1. SiC (carborundum) (P6_3mc, hexagonal), Cu on Si's site at the C core of the basal 90° Shockley partial, 4H polytype, Burgers vector 1/3⟨1-100⟩, line along ⟨11-20⟩, glide plane (0001), core structure: glide set, with the double-period reconstruction, one defect per 12.3 Å of line: HSE06 on r2SCAN geometries (remark: not checked against measurements) charge transition level ε(-1/-2) in the bulk, relative to the VBM 1.87 eV, charge transition level ε(-2/-3) in the bulk, relative to the VBM 2.77 eV
2. amorphous phase of In-Ga-Zn-O with 2:1:2 cation stoichiometry, Ga atom (bonded to 4 O at 1.83 to 1.87 Å), non-defective cell, melt-quench realization 3: r2SCAN (remark: such values missed their lab check; a learned potential made the glass; the sign means little, as η is near 1) C_Q (e²qQ/h) of ⁷¹Ga -9.0 MHz, EFG asymmetry parameter η 0.93